DFT results

## bare m-HfO2(001) surface, ordered monolayer of the amine C6H7N (R-NH2 → RNH2*, R = phenyl)
rev-vdW-DF2 results
remark: this kind of calculation missed its lab check; at one density or more, includes a rearrangement of the surface
surface coverage giving the lowest energy per molecule, out of 2.53 and 3.79: 2.53 molecules/nm²